Simulation summary

According to r²SCAN+rVV10 on rescaled rev-vdW-DF2 geometries, tetragonal MoSi2(110) (Mo/Si-terminated) with N in a subsurface interstitial site (adsorbate density 5.6 N nm⁻² (3/cell), lowest-energy position of the weakest-bound atom for depths from 2.15 to 4.3 Å, remaining adsorbates on the surface) (remark: the same calculation in rev-vdW-DF2 missed its lab check on pure metals) has an energy referenced to nitrogen adsorbed on the surface of 3.06 eV.
At the PBE0-D3(BJ)//ωB97X-D3(BJ) level, the conversion of Rh(acac)(CO) to RhH(acac)(SH)(CO) by vapor-phase oxidative addition of H2S (acac: acetylacetonate) (remark: the same calculation in ωB97M-V missed its lab check on activation energies) shows an enthalpy of activation at 298 K (singlet pathway, from separated reactants) of -112.2 kJ mol⁻¹.
According to HISS, Y-site Cu in bixbyite Y2O3 (Y site with O coordination number 6 and average bond distance 2.28 Å, supercell moment 1 μB for charge +1, 2 μB for charge 0, metastable atomic arrangement for charge +1) (remark: may be a broken-symmetry spin state; the host also self-traps holes; such barriers missed their lab check, and real ones can be far lower) has a classical hole capture barrier at charge 0 from the configuration coordinate diagram of 0.00 eV and a Marcus hole-capture barrier, q = 0 of 0.00 eV.
According to HSE06//r²SCAN+rVV10, the removal of one surface atom as H2O(g) on rearranged form of bare monoclinic ZrO2(001), after adsorbing 2.8 HF per nm² (1.07 nm² cell) (remark: not checked against measurements; a rebuilt layer, which a real surface needn't reach; an upper bound) has an E_removal (easiest site found, any ligands from the surface) of 1.75 eV.